Calculated properties

According to LAK on r2SCAN geometries, a Ga atom (bonded to 4 O; 2.66 Å from the defect) (the higher in coupling of 2 such) at an O vacancy with two H 2.7 and 4.2 Å away (charge +2; as one H on metal and a hydroxyl; the missing O was bonded to 3 Ga; the metals nearest to the vacant site are Ga at 2.0 Å, Ga at 2.1 Å, Ga at 2.4 Å, Ga at 2.8 Å and Ga at 3.4 Å) in gallium zinc oxide (amorphous, 5 Ga per 1 Zn) (remark: such values missed their lab check; a learned potential made the glass) has a ⁷¹Ga quadrupolar coupling constant C_Q of 34.2 MHz.
According to LAK on r2SCAN geometries, a Ga atom (bonded to 4 O at 1.84 to 1.89 Å) in gallium zinc oxide (amorphous, 2 Ga per 1 Zn) (defect-free, melt-quenched sample 6) (remark: such values missed their lab check; a learned potential made the glass) has a ⁷¹Ga quadrupolar coupling constant C_Q of -14.9 MHz.
According to HSE06 on r2SCAN geometries, a Ga atom (bonded to 5 O; 3.41 Å from the defect) at an O vacancy holding one H (charge -1; as H on metal; the missing O was bonded to 3 Ga; nearest metals Ga at 1.6 Å, In at 2.2 Å, Ga at 2.3 Å, Ga at 2.9 Å and Ga at 3.4 Å) in indium gallium oxide (amorphous, 1 In per 2 Ga) (remark: such values missed their lab check; a learned potential made the glass; metals trap two of the electrons, and in HSE06 such forms are almost never as stable as charge +1) has a ⁷¹Ga quadrupolar coupling constant C_Q of 17.8 MHz.
According to LAK on r2SCAN geometries, a Ga atom (bonded to 4 O; 2.52 Å from the defect) at an O vacancy holding two H (charge +2; as one H on metal and a hydroxyl; the missing O was bonded to 3 Ga; nearest metals Ga at 1.8 Å, Ga at 2.1 Å, Ga at 2.1 Å, Ga at 3.1 Å and Ga at 3.6 Å) in indium gallium oxide (amorphous, 1 In per 5 Ga) (remark: such values missed their lab check; a learned potential made the glass) has a ⁷¹Ga quadrupolar coupling constant C_Q of -31.8 MHz.
According to LAK on r2SCAN geometries, a Ga atom (bonded to 4 O at 1.82 to 1.89 Å) in non-crystalline Ga2O3 (defect-free, melt-quenched sample 5) (remark: such values missed their lab check; a learned potential made the glass) has a ⁷¹Ga quadrupolar coupling constant C_Q of 18.9 MHz.
At the HSE06 on r2SCAN geometries level, a Ga atom (bonded to 4 O; 3.64 Å from the defect) at an O vacancy (charge 0; the missing O was bonded to 4 Zn; nearest metals Zn at 1.8 Å, Zn at 1.8 Å, Zn at 1.9 Å, Zn at 3.0 Å and Ga at 3.3 Å) in amorphous Ga-Zn oxide (Ga:Zn = 1:1) (remark: such values missed their lab check; a learned potential made the glass) shows a ⁷¹Ga quadrupolar coupling constant C_Q of 18.1 MHz.
At the LAK on r2SCAN geometries level, a Ga atom (bonded to 5 O; 2.49 Å from the defect) at interstitial H (charge -1; as a hydroxyl; nearest metals Ga at 2.5 Å, Zn at 2.7 Å, In at 2.7 Å, Ga at 3.0 Å and In at 3.0 Å) in In-Ga-Zn oxide (amorphous, 1:4:1 metal atomic ratio) (remark: such values missed their lab check; a learned potential made the glass; it may ionize in a larger cell; metals trap two of the electrons, and in HSE06 such forms are almost never as stable as charge +1; includes a lasting rearrangement of the glass) shows a ⁷¹Ga quadrupolar coupling constant C_Q of 14.9 MHz.
At the LAK on r2SCAN geometries level, a Ga atom (bonded to 4 O; 2.90 Å from the defect) at interstitial H (charge -1; as a hydroxyl; nearest metals Ga at 2.4 Å, Ga at 2.4 Å, In at 2.8 Å, Ga at 2.9 Å and Ga at 3.0 Å) in In-Ga-Zn oxide (amorphous, 1:2:1 metal atomic ratio) (remark: such values missed their lab check; a learned potential made the glass; it may ionize in a larger cell; metals trap two of the electrons, and in HSE06 such forms are almost never as stable as charge +1; includes a lasting rearrangement of the glass) shows a ⁷¹Ga quadrupolar coupling constant C_Q of 21.4 MHz.
According to r²SCAN, a Ga atom (bonded to 4 O; 2.99 Å from the defect) at interstitial H (charge +1; as a hydroxyl; nearest metals Ga at 2.3 Å, Ga at 2.6 Å, In at 2.6 Å, In at 3.0 Å and Ga at 3.0 Å) in In-Ga-Zn oxide (amorphous, 2:3:1 metal atomic ratio) (remark: such values missed their lab check; a learned potential made the glass; the sign means little, as η is near 1) has a ⁷¹Ga quadrupolar coupling constant C_Q of 8.1 MHz and a η_Q of 0.96.
At the HSE06 on r2SCAN geometries level, a Ga atom (bonded to 4 O; 3.00 Å from the defect) at an O vacancy (charge 0; the missing O was bonded to 1 In and 2 Ga; nearest metals In at 1.5 Å, Ga at 1.8 Å, Ga at 2.5 Å, Ga at 3.0 Å and Ga at 3.6 Å) in indium gallium oxide (amorphous, 1 In per 1 Ga) (remark: such values missed their lab check; a learned potential made the glass) shows a ⁷¹Ga quadrupolar coupling constant C_Q of -6.1 MHz.